Calculated properties

With mBEEF, we obtain for the point defect Pb_Bi in LaNiBi [#194] (1 out of 12) (remark: doubtful: it includes the strain energy of another functional's geometry) a substitutional energy of 0.62 eV.